First-principles data

LiScAuTl (F-43m); r2SCANh; computed min. direct gap: 1.410 eV
antifluorite Mg2C, +3% biaxial strain parallel to (001); HSE06; computed min. direct gap: 1.850 eV; strain energy Es: 20.88 meV atom⁻¹; average of the two in-plane principal stresses (tension taken as positive): 7.912 GPa